compound, symmetry, case, functional, remark, result
Cr₃Ge, "Pm3̄n, #223", "Mg at the Ge position, sublattice concentration 1/8", BEEF-vdW, -, N(E) within ~0.4 eV of EF 0.783 states/eV per atom
Ti₆Ir₇Al₁₆, "Fm3̄m, #225", "vanadium at the Ti position, sublattice concentration 1/6", DFT-PBEsol, -, N(E) within ~0.4 eV of EF 0.462 states/eV per atom
Ba₅Ge₂Bi, "I4/mcm, #140", -, HSE03, -, N(E) within ~0.4 eV of EF 0.392 states/eV per atom
MnRh, Pm-3m, "neutral Rh vacancy, 32-atom cell", BEEF-vdW, -, N(E) within ~0.4 eV of EF 0.843 states/eV per atom; electron spin polarization in an energy window around EF 59.48 %; total magnetic moment per cell 63.71 Bohr magnetons; largest atomic spin magnetic moment 3.512 Bohr magnetons
Ca₂HfPt₇P₃, "I4̄m2, #119", "neutral native Ca interstitial, 26-site supercell", r2SCAN+SOC, -, N(E) within ~0.4 eV of EF 0.332 states/eV per atom
Y₂PtSi₃, "P6/mmm, #191", -, optB88-vdW, -, N(E) within ~0.4 eV of EF 0.337 states/eV per atom
SrTiIr, "P4/nmm, #129", "Zr at the Ti position, sublattice concentration 1/8", DFT (LDA), -, N(E) within ~0.4 eV of EF 0.909 states/eV per atom
V₃Cr₃Pd₂, "R32, #155", -, PBEsol+SOC, -, N(E) within ~0.4 eV of EF 1.256 states/eV per atom; largest atomic spin magnetic moment 1.164 Bohr magnetons; magnitude of the largest atomic orbital magnetic moment 0.007 Bohr magnetons; mixing energy relative to V₃Pd and Cr₃Pd in the Pm3̄n structure -5.898 meV atom⁻¹
Au₂Ag, "Fddd, #70", -, DFT (r2SCAN), -, N(E) within ~0.4 eV of EF 0.281 states/eV per atom
RuZnSn4, I4/mcm, -, DFT (r2SCAN), doubtful, N(E) within ~0.4 eV of EF 0.272 states/eV per atom
TaW₃Se₅Te₃, "P3m1, #156", "neutral vacant Se site (site 2 of 5), 48-site supercell", r2SCAN+rVV10, "doubtful: the cells may differ in a second way, such as a distortion that only some of them made, so their differences needn't come from the stated change", N(E) within ~0.4 eV of EF 0.257 states/eV per atom
AuInSn, "F4̄3m, #216", -, SG4, doubtful, N(E) within ~0.4 eV of EF 0.335 states/eV per atom
Ca₂Pt₃PdSi₄, "C222, #21", "neutral antisite Pd on the Ca sublattice, 30-site supercell", r2SCAN+SOC, -, N(E) within ~0.4 eV of EF 0.404 states/eV per atom
Co₅Al₄Ge, "P4/mmm, #123", "Au at the Co position (site 2 of 3), sublattice concentration 1/20", N12, -, N(E) within ~0.4 eV of EF 0.548 states/eV per atom; electron spin polarization in an energy window around EF 7.45 %; total magnetic moment per cell 6.507 Bohr magnetons; largest atomic spin magnetic moment 0.606 Bohr magnetons
Hf₂CSe, "P6₃/mmc, #194", -, DFT-PBEsol, -, N(E) within ~0.4 eV of EF 0.210 states/eV per atom
Mn₂TiSe₄, "P1, #1", "Sb at the Se position (next to 3 Mn and 1 Ti), sublattice concentration 1/20", DFT (r2SCAN), -, N(E) within ~0.4 eV of EF 0.355 states/eV per atom; electron spin polarization in an energy window around EF 63.91 %; total magnetic moment per cell 48.99 Bohr magnetons; largest atomic spin magnetic moment 4.447 Bohr magnetons
AgTeSe₄, "P2/c, #13", -, hybrid DFT (HSE06), -, N(E) within ~0.4 eV of EF 0.335 states/eV per atom
1T-TiSe₂, -, -, rev-vdW-DF2+SOC, -, N(E) within ~0.4 eV of EF 0.367 states/eV per atom
Nb4BSi, P4/mcc, -, DFT (r2SCAN), -, N(E) within ~0.4 eV of EF 0.463 states/eV per atom
La₂Au₄Ga₃Sb, "P4̄m2, #115", "neutral antisite Ga on the La sublattice, 30-site supercell", DFT (r2SCAN), -, N(E) within ~0.4 eV of EF 0.431 states/eV per atom
HfTaS₂Se₂, "P3m1, #156", "neutral vacant Se site (next to 3 Hf), 24-site supercell", mBEEF, -, N(E) within ~0.4 eV of EF 0.483 states/eV per atom
Ti₅Ta, "P6̄2m, #189", -, mBEEF, -, N(E) within ~0.4 eV of EF 1.349 states/eV per atom
Hf₂Zr₂S₅Te₃, "P1, #1", "neutral vacant S site (site 2 of 5), 24-site supercell", r2SCAN+D3(BJ), -, N(E) within ~0.4 eV of EF 0.392 states/eV per atom
CuInGe2O6, R3, "Pb substituting for Cu, 1 in 4", BLYP, -, N(E) within ~0.4 eV of EF 0.126 states/eV per atom
Rb₂NbCl₄Br₂, "I4/mmm, #139", -, vdW-DF-cx, -, N(E) within ~0.4 eV of EF 0.744 states/eV per atom; arithmetic mean of the Voigt and Reuss shear moduli 10.72 GPa; Hill-averaged Young's modulus 27.11 GPa; elastic stiffness coefficient c11 34.86 GPa; elastic stiffness coefficient c12 7.36 GPa; elastic stiffness coefficient c13 14.58 GPa
PdSn4, C2/m, "Au substituting for Pd, 1 in 6", DFT (LDA), -, N(E) within ~0.4 eV of EF 0.448 states/eV per atom
TaRhNiZn, "I4̄m2, #119", "Ti at the Ta position, sublattice concentration 1/8", HISS, "doubtful: the average over energy may be far from the value at the Fermi level itself, and can even change the other way", N(E) within ~0.4 eV of EF 0.166 states/eV per atom
Ru₂CuAl₃, "P4/nmm, #129", "neutral vacant Al site (8-fold site), 24-site supercell", DFT-PBEsol, -, N(E) within ~0.4 eV of EF 0.390 states/eV per atom
BaPtGa₂, "R3̄m, #166", "Y at the Ba position, sublattice concentration 1/8", MS-PBEl, -, N(E) within ~0.4 eV of EF 0.631 states/eV per atom
MoFe₂Al, "Fm3̄m, #225", "Pb at the Mo position, sublattice concentration 1/8", DFT-PBEsol, not the ground state, N(E) within ~0.4 eV of EF 0.877 states/eV per atom; electron spin polarization in an energy window around EF 35.63 %; total magnetic moment per cell 5.088 Bohr magnetons; largest atomic spin magnetic moment 0.582 Bohr magnetons
CuAl₇, "P1, #1", "neutral vacant Al site (next to 11 Al and 1 Cu), 32-site supercell", hybrid DFT (HSE06), -, N(E) within ~0.4 eV of EF 0.294 states/eV per atom
Hf₃Zr₂TiAg₆, "Cmm2, #35", -, DFT (r2SCAN), -, N(E) within ~0.4 eV of EF 0.518 states/eV per atom; arithmetic mean of the Voigt and Reuss shear moduli 53.28 GPa; Hill-averaged Young's modulus 139.5 GPa; mixing energy relative to HfZrAg₂ and HfTiAg₂ in the P4mm structure 7.940 meV atom⁻¹; Poisson's ratio (Voigt–Reuss–Hill average) 0.309; longitudinal sound velocity vl (polycrystalline) 4.349 km/s